Calculations on IrMn (C2/m) (+1.5% biaxial strain in the (001) plane) with GGA-PBEsol yield a theoretical band gap of 0.0 eV.

With r²SCAN+rVV10, we obtain for rhombohedral GeBiSbTe4 (R-3m) (8 GPa) a theoretical band gap of 0.0 eV. As measured, GeBiSbTe4 (trigonal, R-3m) at ambient pressure has a band gap of 0.2 eV.